Simulation summary

At the DFT (PBEsol) level, the step along [011] on the Al-ended (100) surface of RuAl intermetallic [Pm-3m] (unreconstructed, one layer high, from the vicinal (5 -1 1) surface with terraces 10.5 Å wide, third lowest-energy edge termination in PBEsol at midway chemical potentials, whose least coordinated atom is Al with 7 neighbours, with 1 fewer Al atom per period than the crystal and its terraces would have, for the Al atom with 10 neighbours within 3.09 Å) shows an outward displacement from the bulk position normal to the vicinal surface of -0.08 Å and an average bond length change relative to bulk of -1.1 %.

At the DFT (PBEsol) level, the step along [001] on the (110) surface of NiAl intermetallic [Pm-3m] (single-height step on vicinal (320) with 10.1 Å wide terraces, no reconstruction, PBEsol lowest-energy edge at midpoint chemical potentials, minimum coordination number 8 at Al, 0.5 extra Al atoms per repeat unit with respect to the bulk and terraces, at the Al site with coordination number 10 within 2.98 Å) shows an outward displacement from the bulk position normal to the vicinal surface of 0.05 Å and an average bond length change relative to bulk of 0.6 %.

According to DFT (PBEsol), the B step (close-packed, with a triangular microfacet) on the (111) surface of CoSi2 (cobalt silicide) (fluorite structure, unreconstructed, terrace ending in a whole Si-Co-Si layer, one layer high, from the vicinal (331) surface with terraces 7.6 Å wide, lowest-energy edge termination in PBEsol at midway chemical potentials, whose least coordinated atom is Co with 6 neighbours, stoichiometric, mean over the Si atoms with 7 neighbours within 2.76 Å) has an outward displacement from the bulk position normal to the vicinal surface of -0.06 Å and an average bond length change relative to bulk of -0.8 %.